Simulation summary

a free-standing (100) film of 6 cation layers cut from antipolar orthorhombic (Pbca) Hf0.5Zr0.5O2, indexed on a 10.0 × 5.2 × 5.1 Å cell, Hf and Zr in alternate planes, with 1 NH3 taken up on each face per 27 Å² cell; one-shot HSE06 on r2SCAN+rVV10 orbitals and geometries (remark: not checked against measurements); surface formation energy (mean of both faces, relative to the crystal and free NH3 at 0 K): 1.03 J/m²; energy above the monoclinic bulk (space group P21/c), with NH₃ referenced to the free molecule at 0 K: 339.7 meV per cation; E(parent bulk) − E(monoclinic P21/c bulk): 54.8 meV per cation
freestanding (001)-oriented antipolar Pbca ZrO₂ thin film with a thickness of 6 cation layers, indexing cell 10.1 × 5.3 × 5.1 Å, biaxial strain: -1.5%, adsorbates: none; r2SCAN on r2SCAN+rVV10 geometries (remark: not checked against measurements; it may have no barrier to the lower form; only metastable); surface formation energy (mean of both faces, relative to the equally strained crystal): 1.79 J/m²; excess energy over the strain-free bulk monoclinic polymorph (P21/c): 547.7 meV per cation; magnitude of the vacuum-level offset between the two faces: 0.00 eV
free-standing GaN(110) film, zinc blende (F-43m), 10 cation layers, 4.5 × 4.5 × 4.5 Å cell setting, 2×2 lateral supercell, uptake of 3 HF per 57 Å² of each surface; PBEsol on r2SCAN+rVV10 geometries (remark: not checked against measurements); surface formation energy (mean of both faces, relative to the crystal and free HF at 0 K): -0.09 J/m²; energy with respect to bulk wurtzite (P63mc) and gas-phase HF at 0 K: -4.6 meV per cation; polymorph energy of the parent crystal versus bulk wurtzite (P63mc): 11.9 meV per cation; ΔE per adsorbed HF with respect to the clean film (negative when adsorption is favored): -2.420 eV
free-standing Al₂O₃(100) (θ parent phase, C2/m, thickness of 6 cation layers), each face with 1 O swapped for 2 Cl apiece per 33 Å² cell, 2 × 1 lateral supercell, indexing cell 11.8 × 2.9 × 5.6 Å; LDA on r2SCAN+rVV10 geometries (remark: not checked against measurements); surface formation energy (mean of both faces, relative to the crystal and free HCl and H2O at 0 K): 1.06 J/m²; energy relative to bulk α-corundum (R3̄c) and free HCl and H₂O at 0 K: 307.8 meV per cation; polymorph energy difference, parent bulk minus α (corundum, R3̄c): 127.8 meV per cation; reaction energy relative to the bare film per O replaced by 2 Cl, consuming HCl and releasing H₂O (negative if favorable): 0.303 eV; magnitude of the vacuum-level offset between the two faces: 0.00 eV